Simulation summary

At the r2SCAN meta-GGA level, Sr5Sn2 (Ibam) shows an average Bader volume per Sr atom of 27.8 Å^3 and an average Bader volume per Sn atom of 66.3 Å^3.

According to r2SCAN meta-GGA, thortveitite-type Cd2V2O7 has an average Bader volume per Cd atom of 15.2 Å^3, an average Bader volume per V atom of 7.4 Å^3 and an average Bader volume per O atom of 15.6 Å^3.

At the r2SCAN meta-GGA level, MgAg2Au (P4/mmm) shows an average Bader volume per Mg atom of 6.0 Å^3, an average Bader volume per Ag atom of 19.5 Å^3 and an average Bader volume per Au atom of 24.6 Å^3.

At the r2SCAN meta-GGA level, Nb2IrGa (Pmmm) shows an average Bader volume per Nb atom of 14.1 Å^3, an average Bader volume per Ir atom of 20.3 Å^3 and an average Bader volume per Ga atom of 15.3 Å^3.

According to r2SCAN meta-GGA, Sr2InGa4Al3 (P-4m2) has an average Bader volume per Sr atom of 19.8 Å^3, an average Bader volume per In atom of 25.3 Å^3, an average Bader volume per Ga atom of 27.7 Å^3 and an average Bader volume per Al atom of 15.4 Å^3.

At the r2SCAN+rVV10 level, PbSnTe2 (P4/mmm) shows an average Bader volume per Pb atom of 27.0 Å^3, an average Bader volume per Sn atom of 26.7 Å^3 and an average Bader volume per Te atom of 39.2 Å^3.

At the r2SCAN+rVV10 level, La2NI2Br (C2/m) shows an average Bader volume per La atom of 21.9 Å^3, an average Bader volume per N atom of 19.2 Å^3, an average Bader volume per I atom of 45.1 Å^3 and an average Bader volume per Br atom of 34.7 Å^3.

At the r2SCAN meta-GGA level, Sc2Ru3Cu (R-3m) shows an average Bader volume per Sc atom of 11.0 Å^3, an average Bader volume per Ru atom of 19.6 Å^3 and an average Bader volume per Cu atom of 14.1 Å^3.

At the r2SCAN meta-GGA level, Sc4IrCu3 (P4/mmm) shows an average Bader volume per Sc atom of 11.0 Å^3, an average Bader volume per Ir atom of 28.3 Å^3 and an average Bader volume per Cu atom of 20.9 Å^3.

According to r2SCAN meta-GGA, BaAg3Si (I4mm) has an average Bader volume per Ba atom of 26.2 Å^3, an average Bader volume per Ag atom of 23.1 Å^3 and an average Bader volume per Si atom of 20.4 Å^3.

At the r2SCAN meta-GGA level, B2 YAu (Pm-3m) shows an average Bader volume per Y atom of 15.6 Å^3 and an average Bader volume per Au atom of 30.5 Å^3.

According to r2SCAN meta-GGA, Cu3POSe3 (Cm) has an average Bader volume per Cu atom of 15.1 Å^3, an average Bader volume per P atom of 12.0 Å^3, an average Bader volume per O atom of 16.3 Å^3 and an average Bader volume per Se atom of 25.8 Å^3.

According to r2SCAN meta-GGA, Sr2Ca5Sn3N2 (Cmmm) has an average Bader volume per Sr atom of 20.2 Å^3, an average Bader volume per Ca atom of 15.2 Å^3, an average Bader volume per Sn atom of 49.4 Å^3 and an average Bader volume per N atom of 21.3 Å^3.

At the r2SCAN meta-GGA level, ScTiRh2 (P4/mmm) shows an average Bader volume per Sc atom of 10.3 Å^3, an average Bader volume per Ti atom of 9.4 Å^3 and an average Bader volume per Rh atom of 21.6 Å^3.

According to r2SCAN meta-GGA, CsK2Ga9 (I-4m2) has an average Bader volume per Cs atom of 33.9 Å^3, an average Bader volume per K atom of 22.0 Å^3 and an average Bader volume per Ga atom of 24.1 Å^3.

According to r2SCAN meta-GGA, La4YMg (P4/mmm) has an average Bader volume per La atom of 36.3 Å^3, an average Bader volume per Y atom of 36.2 Å^3 and an average Bader volume per Mg atom of 30.2 Å^3.